Simulation summary

free-standing (0001) La2O3 slab (hexagonal, P-3m1) comprising 4 cation layers, 1 H2O adsorbed per side per 53 Å², (2×2) surface unit cell, indices of the 3.9 × 3.9 × 6.1 Å bulk cell
functional: r2SCAN+rVV10
remark: not checked against measurements; it may have no barrier to the lower form; only metastable
energy referenced to the bulk hexagonal (P-3m1) phase and gaseous H2O at 0 K: 283.0 meV per cation
E − E_min (E_min: lowest energy found for this film): 7 meV per cation